Calculated properties

Within PBEsol, hexagonal MoRuAl (space group #187) is found to have an E$_{form}$ of -0.12 eV per atom. trigonal TiMo$_2$S$_6$ (space group #162) (in the TiSn$_2$S$_6$ lattice) was studied in HSE06, where its theoretical band gap equals 0.00 eV. Within PBEsol+DMFT, hexagonal MoC (space group #194) (in the MoN lattice) is found to have a maximum long-time d-shell magnetic moment in the paramagnetic phase of 0.111 μB, a largest instantaneous d-shell moment m$_{inst}$ of 1.714 μB and a ratio of the quasiparticle effective mass to the band mass of 1.082. Within MVS, orthorhombic MnPb$_4$ (space group #69) (in the MnSn$_4$ lattice) is found to have a magnetic moment of 0.00 μB/atom. PdRu8 (space group I4/mmm) was studied in GFN1-xTB (tight binding), where its bulk modulus K equals 173 GPa. Within PET-MAD-S 1.6 (machine-learned potential), orthorhombic ScTi$_2$In$_3$ (space group #65) is found to have a lowest q = 0 optical phonon frequency ν$_{opt}$ (minus sign if imaginary) of 110.9 1/cm. Within PBEsol, hexagonal Mn$_6$NiBi$_2$ (space group #189) ((10$\bar{1}$0)-plane biaxial strain: -2%) is found to have a mean atomic volume of 15.9 Å3/atom. Within PET-OMat-S (machine-learned potential), Sn3Si4Ge7 (space group R3m) (R3m order with 29% unlike pairs) is found to have a lowest q = 0 optical phonon frequency ν$_{opt}$ (minus sign if imaginary) of 29.99 1/cm. tetragonal Pt$_8$Li (space group #139) (in the Pt$_8$Cu lattice) was studied in r2SCAN, where its second-order elastic constant C$_{33}$ equals 319.5 GPa, its second-order elastic constant C$_{44}$ equals 110.9 GPa, its ν$_{VRH}$ equals 0.328, its aggregate compressional wave velocity V$_P$ equals 4.280 km/s, its v$_t$ (polycrystal) equals 2.164 km/s and its Θ$_D$ (elastic) equals 293.4 K. orthorhombic Ni$_3$Se$_2$ (space group #63) was studied in SOGGA, where its mean density of states in a window of roughly ±0.2 eV centred on E$_F$ equals 0.761 states/eV per atom. tetragonal ordered MnAl$_{0.5}$Ga$_{0.5}$ (space group #123) was studied in SevenNet-l3i5 (machine-learned potential), where its second-order elastic constant C$_{44}$ equals 62.25 GPa, its ν$_{VRH}$ equals 0.305, its aggregate compressional wave velocity V$_P$ equals 5.515 km/s, its v$_t$ (polycrystal) equals 2.924 km/s and its Θ$_D$ (elastic) equals 410.1 K. Cu2Pt (space group P-3m1) was studied in rMS-RPBEl, where its mean atomic volume equals 12.9 Å3/atom. Within rev-vdW-DF2, FeSeSN3Cl2 (space group P-1) is found to have a highest spin moment of any atom of 0.935 μB. tetragonal YIn$_2$AlAs$_4$ (space group #139) was studied in PBEsol, where its E$_{form}$ equals -0.39 eV per atom. Within TM, orthorhombic Mg$_2$Be$_2$S$_3$Te (space group #47) is found to have a theoretical band gap of 0.00 eV. Ta3NbO6 (space group P-1) (-2.4% uniaxial strain along [100]) was studied in HSE06, where its theoretical minimum direct band gap equals 0.984 eV. Within PBEsol, monoclinic Mg$_2$PbO$_4$ (space group #12) is found to have an effective mass of electrons of 0.25 m_e. Within PBEsol, triclinic Pt$_3$Ni$_2$ (space group #2) (ferromagnetic (100) sheets with alternating magnetization) is found to have a mean atomic volume of 13.3 Å3/atom. ZnHg4Se2Te3 (space group I-4m2) (on the lattice of CdHg4Se2Te3) was studied in SG4, where its Voigt–Reuss–Hill shear modulus equals 15.72 GPa, its aggregate Young's modulus Y (VRH) equals 41.39 GPa, its second-order elastic constant C$_{11}$ equals 63.42 GPa, its second-order elastic constant C$_{12}$ equals 18.54 GPa, its second-order elastic constant C$_{13}$ equals 31.31 GPa and its second-order elastic constant C$_{33}$ equals 49.09 GPa. tetragonal Y$_2$Pt$_4$ZnPb$_3$ (space group #115) was studied in PBEsol, where its theoretical band gap equals 0.00 eV. Within HSE06, EuCu2Al (space group R-3m) is found to have a mean density of states in a window of roughly ±0.2 eV centred on E$_F$ of 0.369 states/eV per atom, a spin polarisation near the Fermi level of -1.53 %, a second-order elastic constant C$_{13}$ of 20.63 GPa, a second-order elastic constant C$_{33}$ of 68.84 GPa, a highest spin moment of any atom of 6.976 μB and a ν$_{VRH}$ of 0.297. Within r2SCAN, GePb11 (space group P31m) is found to have a D$_{calc}$ of 8.123 g/cc, an avg. NN distance r$_{NN}$ of 2.895 Å, a cell length a of 8.349 Å, a unit-cell parameter c of 7.963 Å and an average of the 4 shortest interatomic distances from the Pb site of 2.985 Å. CeSF (space group P63/mmc) was studied in PBEsol (remark: doubtful), where its mean density of states in a window of roughly ±0.2 eV centred on E$_F$ equals 3.595 states/eV per atom. tetragonal Mg$_2$SnTe$_4$ (space group #121) was studied in HSE06, where its bulk modulus K equals 20 GPa. Within r2SCAN, tetragonal AuCu$_3$ (space group #139) (+3% strain applied along the [001] axis) is found to have a mean strain normal to the load axis of -1.178 %. tetragonal SrPdSn$_3$ (space group #107) was studied in WC, where its theoretical band gap equals 0.00 eV. Within PBEsol, trigonal RbLiZrF$_6$ (space group #149) is found to have a Voigt–Reuss–Hill shear modulus of 11.42 GPa, an aggregate Young's modulus Y (VRH) of 29.87 GPa, a second-order elastic constant C$_{11}$ of 47.06 GPa, a second-order elastic constant C$_{12}$ of 21.88 GPa and a second-order elastic constant C$_{13}$ of 16.32 GPa. Within PBEsol, trigonal ErAlSi$_2$ (space group #164) is found to have a magnetic moment of 0.61 μB/atom. Y4Ir7Si6 (space group Im-3m) was studied in HSE06, where its mean density of states in a window of roughly ±0.4 eV centred on E$_F$ equals 0.312 states/eV per atom. Within SevenNet-l3i5 (machine-learned potential), tetragonal Zr$_4$NbC$_5$ (space group #87) is found to have a lowest q = 0 optical phonon frequency ν$_{opt}$ (minus sign if imaginary) of 123.6 1/cm. Within sX-LDA, TiSi3C4 (space group Amm2) (remark: doubtful) is found to have an effective mass of electrons of 0.54 m_e. orthorhombic perovskite SrMoO$_3$ (space group #74) was studied in HSE06, where its mean density of states in a window of roughly ±0.4 eV centred on E$_F$ equals 0.304 states/eV per atom.